Computed values

| crystal | space group | case | functional | remark | result |
|---|---|---|---|---|---|
| Hf$_2$Se$_3$ | P-31c | neutral vacancy on the hafnium sublattice (VHf) (site 2 of 3), 40-atom supercell | r²SCAN | - | density of states N(E) averaged over approximately E$_F$ ± 0.4 eV 0.375 states/eV per atom |
| orthorhombic MnAl$_6$ | - | palladium on the manganese site (PdMn), substitution level 1/6 | r²SCAN | - | unit-cell edge length a 7.467 Å; b lattice parameter 6.441 Å; lattice parameter c 8.781 Å; average nearest-neighbor distance at the 10-coordinate dopant site 2.620 Å; ΔV/V (per-atom volumes) 0.924 % |
| Hg$_3$SeTe$_2$ | P3m1 | neutral mercury antisite on the selenium site (HgSe) (site 2 of 2), 36-atom cell, chemical potentials of the pure elements | r2SCAN+D3(BJ)-ATM | doubtful: it includes the strain energy of another functional's geometry | formation enthalpy 1.60 eV |
| K2LiGaP2 | Ibam | - | HSE | doubtful: it includes the strain energy of another functional's geometry | enthalpy of formation -0.61 eV/atom |